1. germanium substituting for indium near the interface of amorphous HfO2 on amorphous In3GaZn2O8, 0.7 Å into the amorphous In3GaZn2O8 from interface 2, at a site bonded to 6 O: TASK (remark: one site in one model; shallow levels aren't counted) only stable charge state within the gap of amorphous In3GaZn2O8 1 e